Calculated properties

Q: What does RPBE//r2SCAN+rVV10 give for the reaction O-H* + O-B(OH)2* → (O)2B(OH)* + H2O (condensation; following O-H* + BCl3 → O-BCl2* + HCl and then O-BCl2* + H2O → O-BCl(OH)* + HCl and then O-BCl(OH)* + H2O → O-B(OH)2* + HCl; the grafted B is bonded to one O of the surface) on amorphous SiO2 with 4.1 OH/nm² (1.45 nm² cell) (remark: not checked against measurements; one patch of a glass that a learned potential made)?
A: The forward activation energy is 0.80 eV and the Eb,rev referenced to the adsorbed products is 0.95 eV.

Task: estimate the HSE06-D3(BJ)//r2SCAN+rVV10 result for the etch step (*Ge)SiI3 → *GeI + SiI2(g) (SiI2 leaving) on H/Ge(111) at a coverage of one H on every top-layer Ge atom (1.25 nm² cell) (remark: r2SCAN+rVV10 missed its lab check on barriers).
Answer: reaction barrier height 1.48 eV, reverse activation barrier with respect to the adsorbed final state 0.37 eV and overall Ea (max. rise from any state to a later one, incl. desorption) 2.08 eV

Q: What does HSE06-D3(BJ)//r2SCAN+rVV10 with a CCSD(T) cluster correction give for the reaction N-H* + N-B(NH2)2* → (N)2B(NH2)* + NH3 (condensation; following N-H* + BCl3 → N-BCl2* + HCl and then N-BCl2* + NH3 → N-BCl(NH2)* + HCl and then N-BCl(NH2)* + NH3 → N-B(NH2)2* + HCl; the grafted B is bonded to one NH of the surface) on β-Si3N4(0001) terminated with 6.0 NH2 and 6.0 NH groups per nm² (1.50 nm² cell) (remark: not checked against measurements; a higher saddle may lie on the way; the saddle covers only part of the step)?
A: The activation energy Ea is 1.65 eV and the reverse activation barrier Ea,r with respect to the adsorbed products is 0.56 eV.